{"formula": "monoclinic Li4CdN2", "sg": "No. 12", "case": "+2.4% biaxial strain in the (0001) plane, other dimensions held", "xc": "DFT (PBEsol)", "hole effective mass (harmonic mean over directions) [mₑ]": 1.158, "optical transition energy (median) [eV]": 3.664, "energy difference ΔE with respect to the unstrained lattice [meV/atom]": 4.585, "mean in-plane stress σ∥ (positive = tensile) [GPa]": 3.100}
{"formula": "orthorhombic C6H5I2N", "sg": "No. 19", "xc": "PBEsol+D3", "hole effective mass (harmonic mean over directions) [mₑ]": 4.375}
{"formula": "orthorhombic chlorine (Cl)", "sg": "No. 64", "case": "+0.75% uniaxial strain along [100]", "xc": "r2SCAN+D3(BJ)", "hole effective mass (harmonic mean over directions) [mₑ]": 3.654}
{"formula": "C6H8B2Te4", "sg": "P-1", "case": "at 1 GPa", "xc": "rVV10", "hole effective mass (harmonic mean over directions) [mₑ]": 0.976}
{"formula": "Al2PAs", "sg": "Pmn21", "case": "+2.4% uniaxial strain along [010]", "xc": "mBJ", "hole effective mass (harmonic mean over directions) [mₑ]": 0.446}
{"formula": "monoclinic K2TaNbO6", "sg": "No. 8", "case": "+2% uniaxial strain along [001]", "xc": "HSE06 hybrid DFT", "remark": "doubtful", "hole effective mass (harmonic mean over directions) [mₑ]": 1.589}
{"formula": "n-butane (C4H10)", "case": "at 3 GPa", "xc": "SCC-DFTB+LJ (tight binding)", "remark": "doubtful", "hole effective mass (harmonic mean over directions) [mₑ]": 4.861}
{"formula": "NaAuO2", "sg": "Cmcm", "case": "+3% uniaxial strain along [010]", "xc": "r2SCAN meta-GGA", "remark": "doubtful", "hole effective mass (harmonic mean over directions) [mₑ]": 2.112}
{"formula": "triclinic C10H5Cl2NO2", "sg": "No. 2", "case": "at 2 GPa", "xc": "DFT-LDA", "remark": "doubtful", "hole effective mass (harmonic mean over directions) [mₑ]": 4.435}
{"formula": "rhombohedral PbGeS2O8", "sg": "No. 166", "xc": "DFT (PBEsol)", "hole effective mass (harmonic mean over directions) [mₑ]": 1.683}
{"formula": "tetragonal K5AgO2Se", "sg": "No. 123", "case": "+2% uniaxial strain along [001], other dimensions held", "xc": "DFT-LDA", "remark": "doubtful", "hole effective mass (harmonic mean over directions) [mₑ]": 2.208}
{"formula": "triclinic MgPb3TeS2Se", "sg": "No. 1", "case": "at 1 GPa", "xc": "DFT (PBEsol)", "remark": "doubtful: the gap is so narrow that the bands may be inverted", "hole effective mass (harmonic mean over directions) [mₑ]": 0.219}
{"formula": "orthorhombic C2Cl4N3P", "sg": "No. 63", "case": "+0.5% biaxial strain in the (001) plane", "xc": "rev-vdW-DF2", "hole effective mass (harmonic mean over directions) [mₑ]": 1.711, "energy difference ΔE with respect to the unstrained lattice [meV/atom]": 0.082, "mean in-plane stress σ∥ (positive = tensile) [GPa]": 0.169}
{"formula": "triclinic Si2S3Se", "sg": "No. 2", "case": "P-1 order with 50% unlike pairs", "xc": "r2SCAN+D3(BJ)", "hole effective mass (harmonic mean over directions) [mₑ]": 1.434, "E − E(Cm ordering) [meV/atom]": 0.150}
{"formula": "orthorhombic silicon disulfide (SiS2)", "sg": "No. 20", "xc": "r2SCAN meta-GGA", "remark": "doubtful", "hole effective mass (harmonic mean over directions) [mₑ]": 1.997}
{"formula": "rhombohedral Cs3K2AgSb2", "sg": "No. 166", "case": "-3.6% biaxial strain in the (10-10) plane", "xc": "HSE06 hybrid DFT", "remark": "doubtful", "hole effective mass (harmonic mean over directions) [mₑ]": 1.105}